Computed values

amorphous In-Ga-O with In:Ga = 1:2, O atom (neighbours Ga at 1.87 Å (which has 4 O), Ga at 1.92 Å (4 O), In at 2.13 Å (4 O); 4.08 Å from the defect) at an O vacancy holding one H (charge 0; as H on metal; the missing O was bonded to 4 In; nearest metals In at 2.0 Å, In at 2.3 Å, In at 2.4 Å, Ga at 3.4 Å and Ga at 3.6 Å) by HSE06 on r2SCAN geometries (remark: a learned potential made the glass; it may ionize in a larger cell; this form is never the stable one in HSE06) → s-channel spin population in the atom's projector augmented-wave sphere 0.018 electrons, p component of the local spin magnetization in the PAW sphere 0.025 electrons
low-density amorphous structure of InGaZnO₄ at 4.75 grams per cubic centimetre, Zn atom (neighbours O at 1.86, 1.88 and 1.91 Å; nearest metal Ga at 3.06 Å; 4.64 Å from the defect) at an O vacancy with two H 3.0 Å away (charge +1; as H2; the missing O was bonded to 1 Ga and 2 Zn; the metals nearest to the vacant site are Ga at 1.8 Å, Zn at 2.6 Å, Zn at 2.8 Å, In at 3.1 Å and Ga at 3.7 Å) by LAK on r2SCAN geometries (remark: a learned potential made the glass; the structure isn't a minimum in HSE06; this form is never the stable one in HSE06) → s-channel spin population in the atom's projector augmented-wave sphere 0.004 electrons, p component of the local spin magnetization in the PAW sphere 0.003 electrons, d contribution to the atomic spin moment inside the PAW sphere 0.001 electrons
amorphous In-Ga oxide (In:Ga = 1:5), Ga atom (neighbours O at 1.87, 1.87, 2.07 and 2.12 Å; nearest metal Ga at 2.97 Å; 3.71 Å from the defect) with the most spin in its sphere at an O vacancy holding one H (charge 0; as H on metal; the missing O was bonded to 1 In and 2 Ga; nearest metals Ga at 1.8 Å, Ga at 2.2 Å, In at 2.2 Å, Ga at 2.9 Å and Ga at 3.3 Å) by LAK on r2SCAN geometries (remark: a learned potential made the glass; it may ionize in a larger cell; this form is never the stable one in HSE06) → s-channel spin population in the atom's projector augmented-wave sphere 0.148 electrons, p component of the local spin magnetization in the PAW sphere 0.104 electrons, d contribution to the atomic spin moment inside the PAW sphere 0.007 electrons
In-Ga-Zn oxide (amorphous, 1:3:6 metal atomic ratio), O atom (neighbours Ga at 1.95 Å (which has 4 O), Zn at 2.02 Å (5 O), Zn at 2.11 Å (4 O), Zn at 2.24 Å (4 O); 1.94 Å from the defect) at an O vacancy holding one H (charge 0; as H on metal; the missing O was bonded to 1 Ga and 3 Zn; nearest metals Zn at 1.5 Å, Ga at 2.0 Å, Zn at 2.5 Å, Ga at 3.1 Å and Zn at 3.1 Å) by HSE06 on r2SCAN geometries (remark: a learned potential made the glass; this form is never the stable one in HSE06) → s-channel spin population in the atom's projector augmented-wave sphere 0.009 electrons, p component of the local spin magnetization in the PAW sphere 0.122 electrons
In-Ga-Zn oxide (amorphous, 3:2:1 metal atomic ratio), H atom (neighbours Ga at 1.57 Å (which has 3 O), Zn at 1.93 Å (4 O); nearest O at 2.43 and 2.63 Å) at an O vacancy with one H 3.4 Å away (charge 0; as H on metal; the missing O was bonded to 1 Ga and 3 Zn; the metals nearest to the vacant site are Zn at 1.7 Å, Ga at 1.8 Å, Zn at 2.0 Å, In at 3.2 Å and Ga at 3.5 Å) by HSE06 on r2SCAN geometries (remark: a learned potential made the glass; this form is never the stable one in HSE06) → s-channel spin population in the atom's projector augmented-wave sphere 0.001 electrons
amorphous Ga-Zn-O with Ga:Zn = 1:5, Ga atom (neighbours O at 1.82, 1.86 and 1.93 Å; nearest metal Zn at 2.57 Å; 1.89 Å from the defect) with the most spin in its sphere at an O vacancy holding one H (charge 0; as H on metal; the missing O was bonded to 1 Ga and 2 Zn; nearest metals Zn at 1.6 Å, Ga at 1.9 Å, Zn at 1.9 Å, Zn at 3.1 Å and Zn at 3.5 Å) by HSE06 on r2SCAN geometries (remark: a learned potential made the glass; it may ionize in a larger cell; this form is never the stable one in HSE06) → s-channel spin population in the atom's projector augmented-wave sphere 0.113 electrons, p component of the local spin magnetization in the PAW sphere 0.121 electrons, d contribution to the atomic spin moment inside the PAW sphere 0.015 electrons